Calculated properties

monoclinic HfO$_{2}$ in P2$_{1}$/c, $\mathrm{Zr_{Hf}}$–$\mathrm{Cu_{i}}$ complex by PBE0 → binding energy E$_{b}$ for $\mathrm{Zr_{Hf}}^{×}$ + $\mathrm{Cu_{i}}^{•••}$ → ($\mathrm{Zr_{Hf}}$-$\mathrm{Cu_{i}}$)$^{•••}$ (isolated defects minus complex) 0.07 eV, binding energy E$_{b}$ for $\mathrm{Zr_{Hf}}^{×}$ + $\mathrm{Cu_{i}}^{••}$ → ($\mathrm{Zr_{Hf}}$-$\mathrm{Cu_{i}}$)$^{••}$ (isolated defects minus complex) 0.02 eV, binding energy E$_{b}$ for $\mathrm{Zr_{Hf}}^{×}$ + $\mathrm{Cu_{i}}^{•}$ → ($\mathrm{Zr_{Hf}}$-$\mathrm{Cu_{i}}$)$^{•}$ (isolated defects minus complex) 0.02 eV, binding energy E$_{b}$ for $\mathrm{Zr_{Hf}}^{×}$ + $\mathrm{Cu_{i}}$′ → ($\mathrm{Zr_{Hf}}$-$\mathrm{Cu_{i}}$)′ (isolated defects minus complex) 0.20 eV